| compound | symmetry | system | observed | functional | calculated band gap E<sub>g</sub> [eV] |
|---|---|---|---|---|---|
| AlIn2Ga3N6 | Cm | +1.5% uniaxial strain along [100], other dimensions held | - | HSE06@PBE | 2.0 |
| TiO<sub>2</sub> (titania) | P4<sub>2</sub>/nmc | - | TiO2 (anatase, I41/amd): band gap 3.2 eV (bulk) | B3LYP | 4.2 |
| ScAlN<sub>2</sub> | P4/mmm | under 6 GPa pressure | - | GW (G0W0 from PBE) | 1.7 |
| Hf<sub>3</sub>SnO<sub>8</sub> | P-43m | - | - | hybrid DFT (HSE06) | 5.5 |